Simulation summary

With RPBE on r²SCAN+rVV10 geometries, we obtain for a short-circuited W(110)/Hf0.5Zr0.5O2(001)/W(110) capacitor with a polar Pca2_1 film (8 cation planes thick, ordered alloy, bcc W strained to fit the film, abrupt single-domain model, polarization counted from cubic fluorite, with Sr in place of all the outermost cations and 1 O removed for each outermost cation at its top interface, at the top electrode) (remark: the same calculation in r2SCAN+rVV10 missed its lab check; includes any change in the interface's bonding) a change in electron barrier height on polarisation reversal (pointing away from the electrode minus towards it) of -1.49 eV.